{"formula": "PtRh3LaB", "sg": "P6/mmm, hexagonal", "xc": "r2SCAN meta-GGA", "Pt 5d electron count per atom (filled states)": 8.9, "mean energy of the filled platinum 5d states measured from the Fermi level [eV]": -2.90, "B 2p electron count per atom (filled states)": 2.3, "mean energy of the filled boron 2p states measured from the Fermi level [eV]": -4.27}